monolayer Ga₂Se₃ in the α-In₂Se₃ structure, ε_biaxial = -1%, homogeneous +P to −P switching, clamped cell by r²SCAN (remark: not checked against measurements) → switching barrier 42.36 meV per 5-atom cell
monolayer In₂S₃ in the α-In₂Se₃ structure, ε_biaxial = +4%, homogeneous +P to −P switching, clamped cell by r²SCAN (remark: not checked against measurements) → switching barrier 119.81 meV per 5-atom cell